Q: What does r²SCAN+rVV10 give for C<sub>18</sub>H<sub>10</sub>CuN<sub>4</sub>O<sub>4</sub> (P-1)?
A: The C24 is -0.5 GPa, the C25 is -1.1 GPa, the C26 is 3.2 GPa, the C34 is 9.0 GPa, the C35 is -0.3 GPa and the C36 is -3.4 GPa.

Task: estimate the r²SCAN result for Y4Co4Ga (C2/m).
Answer: C11 92.2 GPa, C12 64.5 GPa, C13 60.9 GPa, C22 139 GPa, C23 60.1 GPa and C33 122 GPa

Task: estimate the r²SCAN result for SrSn(PO<sub>4</sub>)<sub>2</sub> (C2/m).
Answer: C46 -15.2 GPa

Task: estimate the r²SCAN+rVV10 result for Ba<sub>4</sub>PdCuZn<sub>2</sub> (P-6m2).
Answer: C11 29.6 GPa, C12 19.6 GPa, C13 9.4 GPa, C33 19.0 GPa and C44 3.9 GPa

Q: What does r²SCAN+rVV10 give for Y<sub>4</sub>GeSiTe<sub>2</sub> (P2/m)?
A: The C44 is 54.9 GPa, the C55 is 54.7 GPa, the C66 is 43.1 GPa, the C15 is -17.6 GPa, the C25 is 17.4 GPa and the C35 is 0.0 GPa.

Q: What does r²SCAN give for La2NiSi (P21/m)?
A: The C11 is 64.2 GPa, the C12 is 24.8 GPa, the C13 is 41.1 GPa, the C22 is 108 GPa, the C23 is 33.5 GPa and the C33 is 72.7 GPa.

Q: What does r²SCAN give for Ca<sub>3</sub>Ga<sub>4</sub>Ge<sub>4</sub> (C2/m)?
A: The C46 is -5.3 GPa.

Q: What does r²SCAN+rVV10 give for Sr<sub>2</sub>GaSbTe<sub>5</sub> (Cmc2<sub>1</sub>)?
A: The C11 is 76.0 GPa, the C12 is 19.7 GPa, the C13 is 30.5 GPa, the C22 is 50.6 GPa, the C23 is 30.1 GPa and the C33 is 48.3 GPa.

Q: What does r²SCAN+rVV10 give for CaGe<sub>3</sub>Se<sub>4</sub> (Pm)?
A: The C46 is 1.0 GPa.

Task: estimate the r²SCAN result for Ni<sub>2</sub>MnSe<sub>4</sub> (C2/m).
Answer: C11 86.7 GPa, C12 44.7 GPa, C13 40.0 GPa, C22 130 GPa, C23 48.4 GPa and C33 124 GPa

Task: estimate the r²SCAN+U result for CoCrO<sub>3</sub> (R-3).
Answer: C11 398 GPa, C12 143 GPa, C13 161 GPa, C33 367 GPa, C44 172 GPa and C14 -18.4 GPa

Task: estimate the r²SCAN+rVV10 result for C10H16Cl6 (C2/c).
Answer: C11 23.2 GPa, C12 6.0 GPa, C13 7.4 GPa, C22 27.3 GPa, C23 5.0 GPa and C33 32.4 GPa

Task: estimate the r²SCAN result for VMo<sub>2</sub>Si<sub>6</sub> (C222).
Answer: C44 160 GPa, C55 164 GPa and C66 177 GPa

Task: estimate the r²SCAN result for NaLaP<sub>4</sub>O<sub>12</sub> (P2<sub>1</sub>/c).
Answer: C11 106 GPa, C12 26.8 GPa, C13 27.6 GPa, C22 90.8 GPa, C23 14.2 GPa and C33 90.1 GPa

Q: What does r²SCAN give for Sr<sub>3</sub>RuO<sub>6</sub> (P1)?
A: The C44 is 45.3 GPa, the C55 is 39.7 GPa, the C66 is 51.9 GPa, the C14 is 0.6 GPa, the C15 is -7.1 GPa and the C16 is 8.1 GPa.

Task: estimate the r²SCAN result for Mn<sub>5</sub>Ir (C2/m).
Answer: C44 104 GPa, C55 58.9 GPa, C66 109 GPa, C15 20.1 GPa, C25 1.1 GPa and C35 -35.5 GPa